First-principles data

Calculations on interstitial H in amorphous In2O3 (in cells of 150 atoms) (no. of sampled sites that can trap electrons: 18, Fermi level position: CBM) with HSE06 (remark: a learned potential made the glass; not checked against measurements) yield a sites stable in the +1 charge state, as a share of all sites of 100 %.
Calculations on an H-occupied O vacancy in amorphous Sn-Zn oxide with Sn:Zn = 1:2 (no. of sampled sites that can trap electrons: 12, Fermi level position: CBM) with DD-PBE0 (remark: a learned potential made the glass; not checked against measurements) yield a sites stable in the +1 charge state, as a share of all sites of 75 % and a sites stable in the -1 charge state, as a share of all sites of 25 %.